Computed values

compound	space group	system	method	remark	result
Cu4BaO4	P4/nbm, tetragonal	Rb_Ba, substitution level 1/4	HSE06	-	total spin magnetic moment of the cell 9 μB; largest local magnetic moment (spin contribution) 0.459 μB
(100)-oriented VHfO4 surface	Pmmm, orthorhombic	7.7 Å slab	PBEsol	-	magnetization M 0.2 μB per atom
(001)-oriented La4CaN4 surface	I4/m, tetragonal	10.5 Å slab	SG4	-	work function Φ 2.0 eV
Cu2SbPS6	Cm, monoclinic	-	PBEsol	-	E_form -0.1 eV atom⁻¹
CoAsTe	P213	(001) surface, 11.8 Å film	PBEsol	-	specific surface energy 1.0 J/m2
(110)-oriented Ag2TiHf surface	P4mm, tetragonal	7.1 Å slab	HSE06	-	electronic density of states near the Fermi level (within about 0.2 eV) 0.686 states/eV per atom
Ga6Cu4La	P-6m2, hexagonal	v_Ga⁰ (12-fold site), 33 atoms per supercell	r2SCAN+D4	-	electronic density of states near the Fermi level (within about 0.4 eV) 0.288 states/eV per atom
MnZnY2O6	C2/m, monoclinic	O_i⁰, 40 atoms per supercell	MS-PBEl	-	total spin magnetic moment of the cell 14 μB; largest local magnetic moment (spin contribution) 2.737 μB
PbCdBaSrTe4	P-1, triclinic	-	r²SCAN	-	direction-averaged hole mass m_h (harmonic mean) 0.572 m₀
Ti6Al2O	-	(0001) film, about 9 Å thick (on the ordered crystal's own axes), with Sn for the outermost Ti	HSE06	-	calculated bandgap energy 0.0 eV
(001)-oriented Ru6Mo surface	C2/m, monoclinic	11.9 Å slab	r²SCAN	-	calculated bandgap energy 0.0 eV
KCu2TaSe4	Pm	neutral Ar interstitial, 32-atom cell, from the pure elements	SevenNet-l3i5 (machine-learned potential)	-	formation energy 0.3 eV
(100)-oriented Pt2Ir2La2P3 surface	I-4m2, tetragonal	6.1 Å slab	PBEsol	-	work function Φ 4.1 eV
Al2BNAsP	Cm, monoclinic	-	HSE06	-	energy relative to the composition-weighted average of Al2BNP2 and Al2BNAs2 in their Cm forms -4.884 meV atom⁻¹
Al7Cu2Ca3	C2/m, monoclinic	Fe_Cu, substitution level 1/6	HSE06	-	electronic density of states near the Fermi level (within about 0.4 eV) 0.329 states/eV per atom; spin polarisation in the vicinity of the Fermi level -2.70 %; total spin magnetic moment of the cell 2.914 μB; largest local magnetic moment (spin contribution) 2.921 μB
HfPt2Se3Te3	Cm	P substituting for Te (site 3 of 3), 1 in 12	HSE06+D3(BJ)	-	calculated E_LUMO − E_HOMO 0.000 eV; calculated maximum bandgap in the neighbourhood of the Fermi energy 0.203 eV
Ba6SbAsCl2Br4	I4/mmm, tetragonal	-	r²SCAN	-	average volume per atom 42 Å^3/atom
Nb2Na2Se3S	P3m1, trigonal	-	PBEsol	-	E_form -1.1 eV atom⁻¹
Tl4InBr5	I4/m	(100) surface, 5.2 Å film	HSE12s+SOC	-	ionisation energy 5.8 eV
Zn2Pt4Sc7Zr	R-3m, rhombohedral	far configuration	HSE06	-	electronic density of states near the Fermi level (within about 0.4 eV) 0.493 states/eV per atom
TlNa2As	P2_1/m, monoclinic	Na_i⁰, 32 atoms per supercell	r²SCAN	-	maximum host-atom displacement 1.117 Å
(10-11)-oriented Cr7Nb6 surface	R-3m, rhombohedral	4.2 Å slab	HISS	-	work function Φ 3.5 eV
Cd2OS	Cmc2_1, orthorhombic	-	r2SCAN+SOC	-	calculated direct band gap 0.551 eV
M-yttrium orthotantalate	-	Sn_Ta, substitution level 1/4	LDA	doubtful: it includes the strain energy of another functional's geometry	ΔE_sub 6.8 eV